Relaxed structures from a DFT study of W at the coincidence interface of Ir(111) with N-terminated WC-type TaN(0001)

They can include metastable forms and reference structures, such as a clean host or a free molecule. Learned potentials proposed many of the starting structures, and made any amorphous part.

A periodic cell (Ir92N52Ta39W), relaxed in r2SCAN with the first 42 atoms held:
184
Lattice="10.8748 0 0 -5.4374 9.4178 0 -0.4424 0.3898 22.8331" pbc="T T T"
Ta 2.518 2.429 19.241
Ta 5.437 3.144 19.211
Ta 8.373 3.817 19.227
Ta 0.431 4.548 19.25
Ta 3.359 5.335 19.235
Ta 6.307 6.026 19.199
Ta -1.634 6.714 19.235
Ta -3.7 8.926 19.242
Ta 7.546 0.942 19.285
Ta -0.363 1.655 19.287
Ta 1.271 7.481 19.29
Ta 4.24 8.224 19.278
Ta -0.823 9.672 19.267
N 5.052 4.891 20.339
N -2.933 5.482 20.339
N 4.171 2.059 20.404
N 7.041 2.669 20.366
N -0.926 3.288 20.415
N 2.119 4.188 20.413
N -0.013 6.172 20.416
N 3.01 7.044 20.401
N 6.004 7.678 20.366
N -2.02 8.349 20.378
N 9.274 0.473 20.512
N 1.413 1.151 20.454
N 0.789 9.212 20.477
Ir 5.238 0.463 22.201
Ir -0.283 5.341 22.249
Ir -0.427 0.524 22.306
Ir 2.227 0.54 22.324
Ir 7.886 0.484 22.339
Ir 3.841 2.701 22.312
Ir 6.597 2.845 22.31
Ir -1.568 2.986 22.341
Ir 2.414 5.045 22.276
Ir 5.122 5.132 22.324
Ir -3.023 5.276 22.327
Ir 3.671 7.456 22.255
Ir -4.503 7.576 22.338
Ir -1.763 7.695 22.265
Ir 1.035 7.58 22.386
Ir 1.052 2.857 22.463
Ir -1.245 8.758 1.643
Ir 0.118 1.7 1.723
Ir 2.86 1.657 1.712
Ir 5.603 1.662 1.658
Ir 8.315 1.713 1.677
Ir 4.221 3.999 1.664
Ir 6.938 4.045 1.652
Ir -1.226 4.094 1.685
Ir 1.488 4.056 1.713
Ir -2.61 6.42 1.665
Ir 0.106 6.417 1.675
Ir 2.838 6.355 1.667
Ir 5.536 6.369 1.664
Ir -3.999 8.739 1.69
Ir 4.202 8.736 1.684
Ir 1.501 8.754 1.679
Ir 1.489 0.909 3.92
Ir 4.222 0.895 3.878
Ir 6.929 0.901 3.888
Ir 9.635 0.913 3.905
Ir 2.857 3.244 3.879
Ir 5.573 3.249 3.88
Ir 0.119 3.279 3.907
Ir 8.275 3.266 3.886
Ir -1.244 5.63 3.903
Ir 1.495 5.609 3.907
Ir 4.203 5.597 3.885
Ir 6.914 5.612 3.884
Ir -2.585 7.973 3.89
Ir 0.142 7.976 3.909
Ir 2.853 7.965 3.876
Ir 5.55 7.957 3.903
Ir 0.13 0.131 6.103
Ir 2.862 0.13 6.111
Ir 5.586 0.121 6.135
Ir 8.285 0.113 6.114
Ir -1.23 2.493 6.109
Ir 1.482 2.49 6.128
Ir 4.196 2.485 6.094
Ir 6.922 2.478 6.124
Ir -2.598 4.837 6.127
Ir 0.126 4.848 6.125
Ir 2.84 4.833 6.13
Ir 5.565 4.817 6.118
Ir -3.943 7.189 6.102
Ir -1.221 7.197 6.116
Ir 1.49 7.177 6.112
Ir 4.205 7.179 6.109
Ir 0.087 1.711 8.32
Ir 2.858 1.721 8.33
Ir 8.258 1.674 8.321
Ir 4.184 4.014 8.344
Ir 6.898 4.039 8.339
Ir 0.15 6.417 8.33
Ir 5.578 6.358 8.327
Ir -2.546 6.459 8.338
Ir 4.217 8.723 8.308
Ir -3.936 8.782 8.304
Ir -1.182 8.795 8.339
Ir 5.603 1.674 8.373
Ir -1.287 4.098 8.379
Ir 1.441 4.069 8.359
Ir 2.837 6.365 8.363
Ir 1.501 8.716 8.465
Ir -2.521 8.105 10.45
Ir 9.569 0.828 10.464
Ir 1.442 0.96 10.458
Ir 4.224 1.093 10.507
Ir 8.065 3.148 10.511
Ir -0.073 3.275 10.496
Ir 2.659 3.345 10.516
Ir 4.415 5.402 10.517
Ir 7.101 5.655 10.523
Ir -1.018 5.894 10.523
Ir 2.983 7.832 10.497
Ir 5.641 7.942 10.453
W 6.841 0.787 10.602
N 7.122 2.562 12.234
N -0.004 6.254 12.234
N 4.234 1.908 12.315
N 2.141 4.045 12.306
N 5.016 4.783 12.301
N -2.944 5.51 12.331
N 2.908 7.063 12.31
N 0.932 9.224 12.276
N 9.239 0.511 12.414
N 1.3 1.149 12.422
N -0.721 3.291 12.37
N 5.852 7.767 12.415
N -2.129 8.396 12.37
Ta 0.451 4.589 13.444
Ta 3.355 5.322 13.441
Ta 1.235 7.472 13.438
Ta -0.805 9.62 13.449
Ta 7.55 0.957 13.545
Ta 2.567 2.398 13.484
Ta 5.473 3.117 13.471
Ta 8.386 3.808 13.469
Ta 6.267 5.993 13.468
Ta -1.648 6.701 13.46
Ta 4.178 8.197 13.519
Ta -3.741 8.903 13.544
Ta -0.389 1.667 13.552
N 2.12 4.1 14.947
N 5.041 4.821 14.947
N 0.021 6.251 14.942
N 9.217 0.464 15.017
N 1.286 1.19 15.006
N 4.207 1.912 14.957
N 7.132 2.64 14.963
N -0.815 3.353 14.979
N -2.9 5.512 14.951
N 2.937 6.99 14.964
N 5.87 7.706 14.992
N -2.062 8.425 14.973
N 0.84 9.147 14.964
Ta 5.457 3.122 16.348
Ta 3.362 5.302 16.35
Ta 7.548 0.943 16.397
Ta -0.392 1.672 16.404
Ta 2.534 2.404 16.369
Ta 8.39 3.839 16.359
Ta 0.44 4.57 16.356
Ta 6.296 6.018 16.35
Ta -1.646 6.738 16.354
Ta 1.272 7.468 16.365
Ta 4.2 8.193 16.39
Ta -3.735 8.917 16.384
Ta -0.813 9.641 16.366
N 5.029 4.824 17.732
N -2.899 5.53 17.736
N 9.233 0.462 17.816
N 1.291 1.196 17.781
N 4.203 1.924 17.763
N 7.127 2.624 17.761
N -0.813 3.355 17.772
N 2.101 4.103 17.755
N 0.026 6.26 17.771
N 2.934 6.996 17.776
N 5.885 7.715 17.762
N -2.049 8.441 17.762
N 0.856 9.159 17.805

A periodic cell (Ir92N52Ta39W), relaxed in r2SCAN with the first 42 atoms held:
184
Lattice="10.8748 0 0 -5.4374 9.4178 0 -0.4424 0.3898 22.8331" pbc="T T T"
Ta 2.518 2.429 19.241
Ta 5.437 3.144 19.211
Ta 8.373 3.817 19.227
Ta 0.431 4.548 19.25
Ta 3.359 5.335 19.235
Ta 6.307 6.026 19.199
Ta -1.634 6.714 19.235
Ta -3.7 8.926 19.242
Ta 7.546 0.942 19.285
Ta -0.363 1.655 19.287
Ta 1.271 7.481 19.29
Ta 4.24 8.224 19.278
Ta -0.823 9.672 19.267
N 5.052 4.891 20.339
N -2.933 5.482 20.339
N 4.171 2.059 20.404
N 7.041 2.669 20.366
N -0.926 3.288 20.415
N 2.119 4.188 20.413
N -0.013 6.172 20.416
N 3.01 7.044 20.401
N 6.004 7.678 20.366
N -2.02 8.349 20.378
N 9.274 0.473 20.512
N 1.413 1.151 20.454
N 0.789 9.212 20.477
Ir 5.238 0.463 22.201
Ir -0.283 5.341 22.249
Ir -0.427 0.524 22.306
Ir 2.227 0.54 22.324
Ir 7.886 0.484 22.339
Ir 3.841 2.701 22.312
Ir 6.597 2.845 22.31
Ir -1.568 2.986 22.341
Ir 2.414 5.045 22.276
Ir 5.122 5.132 22.324
Ir -3.023 5.276 22.327
Ir 3.671 7.456 22.255
Ir -4.503 7.576 22.338
Ir -1.763 7.695 22.265
Ir 1.035 7.58 22.386
Ir 1.052 2.857 22.463
Ir -1.25 8.753 1.645
Ir 0.115 1.694 1.72
Ir 2.857 1.652 1.709
Ir 5.599 1.657 1.656
Ir 8.308 1.705 1.69
Ir 1.483 4.05 1.701
Ir 4.217 3.993 1.665
Ir 6.936 4.039 1.652
Ir -1.23 4.09 1.683
Ir 2.834 6.349 1.666
Ir -2.613 6.416 1.663
Ir 0.102 6.414 1.674
Ir 5.533 6.363 1.664
Ir -4.003 8.735 1.689
Ir 1.498 8.749 1.676
Ir 4.197 8.729 1.684
Ir 1.484 0.901 3.917
Ir 4.213 0.887 3.874
Ir 6.926 0.891 3.88
Ir 9.632 0.902 3.911
Ir 2.85 3.231 3.882
Ir 5.566 3.237 3.879
Ir 0.117 3.271 3.904
Ir 8.272 3.261 3.885
Ir -1.247 5.621 3.901
Ir 1.488 5.593 3.906
Ir 4.195 5.583 3.887
Ir 6.907 5.602 3.88
Ir 2.848 7.95 3.877
Ir 5.545 7.944 3.899
Ir -2.591 7.963 3.892
Ir 0.135 7.963 3.906
Ir 0.111 0.119 6.082
Ir 2.85 0.114 6.105
Ir 5.583 0.112 6.097
Ir -1.25 2.473 6.122
Ir 1.47 2.47 6.13
Ir 4.203 2.459 6.125
Ir 6.915 2.461 6.125
Ir -2.609 4.808 6.099
Ir 0.11 4.833 6.13
Ir 2.826 4.813 6.128
Ir 5.559 4.801 6.117
Ir -3.95 7.172 6.1
Ir -1.235 7.189 6.117
Ir 1.475 7.171 6.116
Ir 4.201 7.158 6.106
Ir 2.84 9.508 6.123
Ir 0.067 1.682 8.316
Ir 2.83 1.713 8.33
Ir 5.575 1.654 8.342
Ir 8.234 1.655 8.337
Ir 4.177 4.001 8.349
Ir 6.893 4.026 8.334
Ir 5.568 6.342 8.321
Ir -2.561 6.441 8.332
Ir 0.135 6.405 8.336
Ir 4.22 8.694 8.309
Ir -3.935 8.756 8.301
Ir 1.414 4.045 8.366
Ir -1.301 4.088 8.375
Ir 2.824 6.335 8.357
Ir 1.482 8.669 8.376
Ir -1.223 8.772 8.404
Ir 1.431 0.937 10.448
Ir 5.67 7.923 10.436
Ir 9.58 0.792 10.467
Ir 4.199 1.106 10.498
Ir 7.999 3.096 10.531
Ir -0.124 3.24 10.495
Ir 2.636 3.333 10.53
Ir 4.375 5.421 10.514
Ir 7.088 5.628 10.542
Ir -1.023 5.955 10.538
Ir 2.949 7.773 10.478
W -2.522 8.081 10.475
Ir 6.866 0.656 10.559
N 0.006 6.276 12.239
N 4.256 1.93 12.303
N 7.144 2.685 12.291
N 2.145 4.069 12.303
N 5.021 4.81 12.294
N -2.943 5.537 12.345
N 2.921 7.086 12.319
N 0.895 9.22 12.286
N 9.293 0.512 12.415
N 1.31 1.15 12.42
N -0.712 3.316 12.377
N 5.872 7.792 12.417
N -2.106 8.427 12.355
Ta 0.467 4.608 13.45
Ta 3.364 5.337 13.446
Ta 1.241 7.489 13.435
Ta 4.64 0.23 13.468
Ta 7.556 0.98 13.484
Ta 2.575 2.408 13.476
Ta 5.476 3.141 13.47
Ta 8.414 3.844 13.48
Ta 6.272 6.023 13.476
Ta -1.643 6.721 13.472
Ta 4.192 8.209 13.526
Ta -0.369 1.686 13.552
Ta -3.727 8.916 13.564
N 2.127 4.111 14.948
N 5.045 4.833 14.948
N 0.028 6.264 14.946
N 9.221 0.476 15.008
N 1.294 1.199 15.007
N 4.215 1.925 14.957
N 7.142 2.644 14.959
N -0.804 3.364 14.986
N -2.892 5.527 14.96
N 2.945 7.002 14.967
N 5.877 7.716 14.996
N -2.053 8.432 14.981
N 0.852 9.172 14.956
Ta 5.463 3.131 16.348
Ta 7.554 0.953 16.385
Ta -0.387 1.68 16.404
Ta 2.54 2.412 16.369
Ta 8.396 3.846 16.362
Ta 0.446 4.578 16.358
Ta 3.366 5.311 16.351
Ta 6.301 6.027 16.354
Ta -1.639 6.747 16.359
Ta 1.279 7.479 16.365
Ta 4.204 8.202 16.39
Ta -3.729 8.925 16.39
Ta -0.807 9.651 16.368
N 5.032 4.829 17.733
N -2.896 5.536 17.738
N 9.235 0.468 17.814
N 1.294 1.202 17.782
N 4.206 1.93 17.763
N 7.131 2.627 17.758
N -0.81 3.36 17.772
N 2.105 4.107 17.756
N 0.032 6.266 17.772
N 2.937 7.002 17.776
N 5.887 7.72 17.764
N -2.044 8.446 17.765
N 0.861 9.166 17.803

A periodic cell (Ir92N52Ta39W), relaxed in r2SCAN with the first 42 atoms held:
184
Lattice="10.8748 0 0 -5.4374 9.4178 0 -0.4424 0.3898 22.8331" pbc="T T T"
Ta 2.518 2.429 19.241
Ta 5.437 3.144 19.211
Ta 8.373 3.817 19.227
Ta 0.431 4.548 19.25
Ta 3.359 5.335 19.235
Ta 6.307 6.026 19.199
Ta -1.634 6.714 19.235
Ta -3.7 8.926 19.242
Ta 7.546 0.942 19.285
Ta -0.363 1.655 19.287
Ta 1.271 7.481 19.29
Ta 4.24 8.224 19.278
Ta -0.823 9.672 19.267
N 5.052 4.891 20.339
N -2.933 5.482 20.339
N 4.171 2.059 20.404
N 7.041 2.669 20.366
N -0.926 3.288 20.415
N 2.119 4.188 20.413
N -0.013 6.172 20.416
N 3.01 7.044 20.401
N 6.004 7.678 20.366
N -2.02 8.349 20.378
N 9.274 0.473 20.512
N 1.413 1.151 20.454
N 0.789 9.212 20.477
Ir 5.238 0.463 22.201
Ir -0.283 5.341 22.249
Ir -0.427 0.524 22.306
Ir 2.227 0.54 22.324
Ir 7.886 0.484 22.339
Ir 3.841 2.701 22.312
Ir 6.597 2.845 22.31
Ir -1.568 2.986 22.341
Ir 2.414 5.045 22.276
Ir 5.122 5.132 22.324
Ir -3.023 5.276 22.327
Ir 3.671 7.456 22.255
Ir -4.503 7.576 22.338
Ir -1.763 7.695 22.265
Ir 1.035 7.58 22.386
Ir 1.052 2.857 22.463
Ir -1.245 8.753 1.645
Ir 0.119 1.695 1.719
Ir 2.862 1.653 1.711
Ir 5.602 1.657 1.655
Ir 8.315 1.709 1.677
Ir 4.221 3.995 1.665
Ir 6.937 4.039 1.654
Ir -1.225 4.088 1.683
Ir 1.489 4.05 1.702
Ir -2.608 6.415 1.663
Ir 0.106 6.413 1.681
Ir 2.84 6.354 1.677
Ir 5.538 6.364 1.664
Ir -3.997 8.736 1.69
Ir 4.204 8.731 1.682
Ir 1.502 8.75 1.679
Ir 1.49 0.902 3.92
Ir 4.222 0.886 3.879
Ir 6.928 0.894 3.884
Ir 9.635 0.904 3.904
Ir 2.858 3.231 3.882
Ir 5.575 3.236 3.885
Ir 0.123 3.267 3.905
Ir 8.277 3.258 3.89
Ir -1.241 5.618 3.9
Ir 1.494 5.589 3.911
Ir 4.204 5.584 3.886
Ir 6.918 5.601 3.88
Ir 5.553 7.947 3.897
Ir -2.584 7.964 3.889
Ir 0.142 7.966 3.91
Ir 2.852 7.952 3.874
Ir 0.13 0.114 6.098
Ir 2.861 0.115 6.108
Ir 5.584 0.108 6.131
Ir -1.245 2.471 6.12
Ir 1.483 2.474 6.131
Ir 4.216 2.465 6.125
Ir 6.926 2.465 6.132
Ir -2.599 4.822 6.12
Ir 0.134 4.834 6.116
Ir 2.842 4.812 6.134
Ir 5.559 4.809 6.099
Ir -3.944 7.17 6.1
Ir -1.226 7.18 6.113
Ir 1.491 7.167 6.121
Ir 4.213 7.157 6.104
Ir 2.85 9.496 6.088
Ir 0.078 1.692 8.315
Ir 2.842 1.706 8.339
Ir 4.199 4.001 8.348
Ir -1.255 4.089 8.34
Ir 5.597 6.331 8.326
Ir -2.543 6.438 8.335
Ir 0.156 6.401 8.334
Ir 4.221 8.708 8.296
Ir -3.938 8.767 8.3
Ir -1.177 8.777 8.341
Ir 5.584 1.671 8.366
Ir 8.242 1.681 8.358
Ir 1.442 4.045 8.389
Ir 6.931 4.006 8.421
Ir 2.847 6.334 8.359
Ir 1.517 8.67 8.363
Ir -2.524 8.095 10.449
Ir 6.855 0.658 10.544
Ir 9.572 0.814 10.465
Ir 1.413 0.947 10.451
Ir 4.201 1.06 10.505
Ir -0.129 3.253 10.493
Ir 2.713 3.309 10.537
Ir 4.401 5.414 10.52
Ir 7.103 5.628 10.509
Ir -1.045 5.873 10.517
Ir 2.996 7.776 10.479
Ir 5.64 7.927 10.453
W 8.064 3.09 10.576
N -0.023 6.249 12.225
N 4.242 1.928 12.295
N 7.13 2.727 12.271
N 2.134 4.058 12.287
N 5.008 4.803 12.305
N -2.953 5.489 12.341
N 2.908 7.077 12.315
N 0.902 9.222 12.28
N 9.264 0.522 12.414
N 1.274 1.159 12.418
N -0.839 3.325 12.36
N 5.846 7.781 12.417
N -2.13 8.404 12.365
Ta 0.443 4.583 13.433
Ta 3.346 5.332 13.444
Ta 1.22 7.479 13.422
Ta -0.81 9.645 13.446
Ta 7.54 0.984 13.503
Ta 2.557 2.408 13.475
Ta 5.461 3.136 13.48
Ta 8.393 3.847 13.541
Ta 6.263 6.02 13.472
Ta -1.659 6.714 13.457
Ta 4.171 8.211 13.52
Ta -3.735 8.916 13.541
Ta -0.386 1.696 13.557
N 2.115 4.109 14.943
N 5.034 4.832 14.948
N 0.018 6.26 14.936
N 0.844 9.167 14.948
N 9.209 0.476 15.005
N 1.287 1.202 15.005
N 4.203 1.924 14.956
N 7.125 2.638 14.972
N -0.804 3.362 14.993
N -2.905 5.537 14.967
N 2.934 7 14.962
N 5.868 7.716 14.993
N -2.065 8.436 14.975
Ta 3.358 5.31 16.349
Ta 7.545 0.951 16.388
Ta -0.391 1.679 16.405
Ta 2.532 2.412 16.367
Ta 5.452 3.129 16.351
Ta 8.388 3.846 16.375
Ta 0.44 4.578 16.355
Ta 6.292 6.028 16.354
Ta -1.647 6.749 16.355
Ta 1.271 7.477 16.359
Ta 4.197 8.201 16.388
Ta -3.736 8.926 16.383
Ta -0.815 9.65 16.363
N 5.026 4.829 17.733
N -2.901 5.539 17.74
N 9.231 0.466 17.814
N 1.29 1.201 17.781
N 4.201 1.928 17.762
N 7.125 2.625 17.762
N -0.813 3.36 17.775
N 2.1 4.108 17.755
N 0.027 6.266 17.77
N 2.932 7.001 17.774
N 5.882 7.721 17.762
N -2.049 8.447 17.761
N 0.856 9.165 17.802

A periodic cell (Ir92N52Ta39W), relaxed in r2SCAN with the first 42 atoms held:
184
Lattice="10.8748 0 0 -5.4374 9.4178 0 -0.4424 0.3898 22.8331" pbc="T T T"
Ta 2.518 2.429 19.241
Ta 5.437 3.144 19.211
Ta 8.373 3.817 19.227
Ta 0.431 4.548 19.25
Ta 3.359 5.335 19.235
Ta 6.307 6.026 19.199
Ta -1.634 6.714 19.235
Ta -3.7 8.926 19.242
Ta 7.546 0.942 19.285
Ta -0.363 1.655 19.287
Ta 1.271 7.481 19.29
Ta 4.24 8.224 19.278
Ta -0.823 9.672 19.267
N 5.052 4.891 20.339
N -2.933 5.482 20.339
N 4.171 2.059 20.404
N 7.041 2.669 20.366
N -0.926 3.288 20.415
N 2.119 4.188 20.413
N -0.013 6.172 20.416
N 3.01 7.044 20.401
N 6.004 7.678 20.366
N -2.02 8.349 20.378
N 9.274 0.473 20.512
N 1.413 1.151 20.454
N 0.789 9.212 20.477
Ir 5.238 0.463 22.201
Ir -0.283 5.341 22.249
Ir -0.427 0.524 22.306
Ir 2.227 0.54 22.324
Ir 7.886 0.484 22.339
Ir 3.841 2.701 22.312
Ir 6.597 2.845 22.31
Ir -1.568 2.986 22.341
Ir 2.414 5.045 22.276
Ir 5.122 5.132 22.324
Ir -3.023 5.276 22.327
Ir 3.671 7.456 22.255
Ir -4.503 7.576 22.338
Ir -1.763 7.695 22.265
Ir 1.035 7.58 22.386
Ir 1.052 2.857 22.463
Ir -1.243 8.751 1.644
Ir 0.121 1.692 1.718
Ir 2.865 1.652 1.711
Ir 5.605 1.654 1.656
Ir 8.317 1.707 1.677
Ir 1.49 4.048 1.704
Ir 4.223 3.992 1.667
Ir 6.938 4.038 1.651
Ir -1.223 4.088 1.682
Ir 2.839 6.348 1.666
Ir -2.606 6.41 1.674
Ir 0.108 6.413 1.675
Ir 5.539 6.363 1.665
Ir -3.995 8.735 1.693
Ir 1.503 8.748 1.679
Ir 4.203 8.729 1.685
Ir 1.49 0.899 3.916
Ir 4.226 0.887 3.878
Ir 6.934 0.89 3.884
Ir 9.636 0.901 3.908
Ir 2.861 3.232 3.887
Ir 5.577 3.235 3.881
Ir 0.127 3.264 3.904
Ir 8.282 3.254 3.883
Ir -1.236 5.615 3.901
Ir 1.5 5.591 3.908
Ir 4.203 5.584 3.887
Ir 6.919 5.599 3.881
Ir 5.551 7.946 3.9
Ir -2.58 7.964 3.887
Ir 0.148 7.964 3.911
Ir 2.857 7.95 3.879
Ir 0.136 0.115 6.102
Ir -1.23 2.474 6.124
Ir 1.489 2.471 6.123
Ir 4.218 2.464 6.121
Ir 6.929 2.463 6.124
Ir -2.592 4.819 6.128
Ir 0.122 4.832 6.109
Ir 2.842 4.806 6.138
Ir 5.587 4.814 6.089
Ir -3.937 7.173 6.097
Ir -1.219 7.175 6.111
Ir 1.494 7.162 6.124
Ir 4.215 7.155 6.111
Ir -2.577 9.519 6.09
Ir 0.147 9.519 6.129
Ir 2.853 9.51 6.12
Ir 0.088 1.696 8.321
Ir 2.849 1.689 8.316
Ir 8.25 1.659 8.343
Ir 6.904 4.023 8.333
Ir 5.583 6.33 8.324
Ir -2.54 6.438 8.332
Ir 0.157 6.388 8.329
Ir 4.229 8.702 8.308
Ir -3.937 8.761 8.298
Ir -1.189 8.778 8.331
Ir 5.59 1.666 8.35
Ir 1.475 4.035 8.448
Ir 4.181 3.989 8.362
Ir -1.269 4.083 8.377
Ir 2.846 6.333 8.359
Ir 1.505 8.662 8.389
Ir -2.531 8.08 10.442
Ir 9.595 0.813 10.477
Ir 1.445 0.963 10.455
Ir 4.213 1.037 10.486
Ir 7.975 3.104 10.538
Ir -0.064 3.251 10.507
W 2.759 3.295 10.547
Ir 4.408 5.396 10.53
Ir 7.125 5.632 10.518
Ir -1.01 5.89 10.517
Ir 2.988 7.782 10.487
Ir 5.642 7.915 10.453
Ir 6.884 0.664 10.555
N -0.01 6.266 12.23
N 4.178 1.99 12.264
N 7.124 2.693 12.296
N 2.135 4.021 12.281
N 5.015 4.811 12.318
N -2.96 5.546 12.347
N 2.906 7.083 12.32
N 0.868 9.226 12.272
N 9.275 0.515 12.415
N 1.31 1.186 12.427
N -0.733 3.317 12.376
N 5.844 7.78 12.419
N -2.132 8.406 12.358
Ta 4.613 0.251 13.441
Ta 3.34 5.338 13.441
Ta 1.222 7.492 13.427
Ta 7.533 0.982 13.481
Ta -0.38 1.691 13.548
Ta 2.557 2.411 13.536
Ta 5.46 3.138 13.475
Ta 8.402 3.846 13.477
Ta 0.452 4.605 13.453
Ta 6.258 6.021 13.481
Ta -1.652 6.726 13.463
Ta 4.173 8.213 13.527
Ta -3.735 8.927 13.536
N 0.017 6.266 14.941
N 0.84 9.171 14.948
N 9.21 0.476 15.008
N 1.284 1.201 15.014
N 4.212 1.924 14.961
N 7.133 2.642 14.96
N -0.813 3.367 14.987
N 2.111 4.122 14.952
N 5.035 4.836 14.952
N -2.903 5.528 14.958
N 2.934 7.001 14.963
N 5.867 7.72 14.994
N -2.065 8.44 14.97
Ta 5.456 3.131 16.35
Ta 7.546 0.953 16.383
Ta -0.395 1.68 16.405
Ta 2.533 2.413 16.38
Ta 8.388 3.847 16.361
Ta 0.438 4.582 16.359
Ta 3.359 5.314 16.352
Ta 6.293 6.029 16.354
Ta -1.647 6.75 16.354
Ta 1.27 7.48 16.361
Ta 4.197 8.203 16.39
Ta -3.736 8.926 16.384
Ta -0.813 9.651 16.362
N 5.027 4.83 17.733
N -2.9 5.538 17.737
N 9.23 0.468 17.814
N 1.289 1.2 17.783
N 4.204 1.929 17.765
N 7.127 2.627 17.759
N -0.815 3.361 17.773
N 2.1 4.11 17.759
N 0.026 6.268 17.771
N 2.931 7.002 17.775
N 5.883 7.722 17.762
N -2.049 8.447 17.761
N 0.856 9.167 17.801

A slab (Ir92N52Ta39W), relaxed in r2SCAN with the first 42 atoms held:
184
Lattice="10.8748 0 0 -5.4374 9.4178 0 0 0 33.91" pbc="T T F"
Ta 2.518 2.429 13.333
Ta 5.437 3.144 13.303
Ta 8.373 3.817 13.319
Ta 0.431 4.548 13.342
Ta 3.359 5.335 13.327
Ta 6.307 6.026 13.291
Ta -1.634 6.714 13.327
Ta -3.7 8.926 13.334
Ta 4.614 0.254 13.359
Ta 7.546 0.942 13.377
Ta -0.363 1.655 13.379
Ta 1.271 7.481 13.382
Ta 4.24 8.224 13.37
N 5.052 4.891 14.431
N -2.933 5.482 14.431
N 1.413 1.151 14.546
N 4.171 2.059 14.496
N 7.041 2.669 14.458
N -0.926 3.288 14.507
N 2.119 4.188 14.505
N -0.013 6.172 14.508
N 3.01 7.044 14.493
N 6.004 7.678 14.458
N -2.02 8.349 14.47
N 9.274 0.473 14.604
N 0.789 9.212 14.569
Ir 5.238 0.463 16.293
Ir -0.283 5.341 16.341
Ir 3.671 7.456 16.347
Ir 2.227 0.54 16.417
Ir 7.886 0.484 16.431
Ir 10.448 0.524 16.398
Ir 3.841 2.701 16.404
Ir 6.597 2.845 16.402
Ir -1.568 2.986 16.433
Ir 2.414 5.045 16.368
Ir 5.122 5.132 16.416
Ir -3.023 5.276 16.419
Ir 6.372 7.576 16.43
Ir -1.763 7.695 16.357
Ir 1.035 7.58 16.478
Ir 1.052 2.857 16.555
N 9.226 0.483 6.527
N 1.279 1.205 6.517
N 4.205 1.928 6.51
N 7.135 2.653 6.512
N -0.811 3.379 6.517
N 2.118 4.103 6.511
N 5.044 4.825 6.499
N -2.903 5.549 6.502
N 0.026 6.276 6.519
N 2.954 7.001 6.521
N 5.879 7.722 6.51
N -2.07 8.447 6.513
N 0.858 9.174 6.527
Ta 4.62 0.231 7.511
Ta 7.552 0.958 7.52
Ta -0.394 1.684 7.52
Ta 2.531 2.405 7.506
Ta 5.459 3.126 7.494
Ta 8.393 3.853 7.499
Ta 0.45 4.579 7.508
Ta 3.373 5.303 7.5
Ta 6.297 6.027 7.487
Ta -1.646 6.752 7.499
Ta 1.284 7.479 7.519
Ta 4.206 8.209 7.517
Ta -3.747 8.929 7.505
N 9.227 0.471 9.109
N 1.276 1.196 9.098
N 4.204 1.915 9.089
N 7.136 2.632 9.09
N -0.809 3.36 9.096
N 2.112 4.094 9.09
N 5.038 4.82 9.076
N -2.897 5.538 9.078
N 0.032 6.268 9.096
N 2.949 7.003 9.101
N 5.878 7.726 9.088
N -2.06 8.442 9.091
N 0.866 9.163 9.107
Ta 5.459 3.126 10.446
Ta 6.299 6.028 10.439
Ta 4.627 0.231 10.468
Ta 7.555 0.95 10.481
Ta -0.391 1.675 10.481
Ta 2.531 2.406 10.462
Ta 8.392 3.844 10.452
Ta 0.442 4.574 10.465
Ta 3.365 5.307 10.454
Ta -1.644 6.749 10.454
Ta 1.28 7.477 10.481
Ta 4.209 8.203 10.474
Ta -3.735 8.926 10.46
N 5.034 4.828 11.832
N -2.899 5.535 11.834
N 9.237 0.465 11.908
N 1.288 1.196 11.873
N 4.203 1.928 11.863
N 7.131 2.626 11.857
N -0.815 3.352 11.87
N 2.103 4.104 11.86
N 0.027 6.265 11.88
N 2.942 7.003 11.88
N 5.889 7.721 11.854
N -2.052 8.447 11.861
N 0.861 9.167 11.909
Ir 2.422 2.054 18.639
Ir 5.155 2.053 18.587
Ir 7.868 2.094 18.607
Ir 1.046 4.442 18.624
Ir 3.784 4.392 18.593
Ir 6.494 4.429 18.578
Ir -1.67 4.475 18.608
Ir 2.4 6.744 18.591
Ir -3.053 6.804 18.595
Ir -0.34 6.805 18.601
Ir 5.099 6.753 18.588
Ir -4.44 9.13 18.619
Ir 1.054 9.142 18.605
Ir 3.759 9.121 18.614
Ir -1.696 9.15 18.569
Ir -0.321 2.086 18.655
Ir 1.048 1.289 20.848
Ir 3.769 1.274 20.812
Ir 6.478 1.281 20.819
Ir 9.194 1.286 20.836
Ir 2.411 3.635 20.814
Ir 5.131 3.636 20.815
Ir 7.84 3.637 20.799
Ir -0.315 3.661 20.834
Ir -1.681 6.011 20.831
Ir 1.046 5.997 20.83
Ir 3.76 5.988 20.813
Ir 6.48 5.996 20.816
Ir -3.033 8.348 20.827
Ir 2.398 8.347 20.813
Ir 5.098 8.347 20.811
Ir -0.307 8.36 20.811
Ir 5.126 0.492 23.05
Ir 7.839 0.493 23.048
Ir 3.769 2.858 23.046
Ir 6.483 2.859 23.043
Ir 2.395 5.22 23.049
Ir 5.122 5.205 23.038
Ir 3.765 7.56 23.038
Ir 2.411 0.507 23.056
Ir 10.561 0.497 23.074
Ir 1.048 2.858 23.067
Ir 9.196 2.86 23.059
Ir -0.318 5.208 23.053
Ir 7.835 5.223 23.051
Ir -1.69 7.569 23.075
Ir 1.038 7.569 23.067
Ir 6.49 7.556 23.053
Ir -0.304 2.076 25.236
Ir 7.818 2.064 25.236
Ir -1.68 4.468 25.236
Ir 5.134 6.761 25.236
Ir -4.372 9.121 25.237
Ir 3.764 9.126 25.226
Ir 2.423 2.071 25.253
Ir 5.123 2.078 25.278
Ir 3.77 4.428 25.268
Ir 6.461 4.417 25.261
Ir 1.032 4.479 25.283
W -3.023 6.795 25.329
Ir -0.328 6.779 25.26
Ir 2.351 6.779 25.292
Ir -1.657 9.092 25.29
Ir 1.004 9.09 25.296
Ir 1.064 1.313 27.413
Ir 3.801 1.311 27.375
Ir 6.443 1.285 27.38
Ir 9.212 1.302 27.41
Ir -0.341 3.598 27.384
Ir 7.85 3.611 27.386
Ir 2.418 3.671 27.367
Ir -1.81 5.923 27.415
Ir 3.701 5.97 27.375
Ir 6.456 6.025 27.41
Ir -3.091 8.329 27.428
Ir 2.513 8.419 27.377
Ir 5.13 8.35 27.425
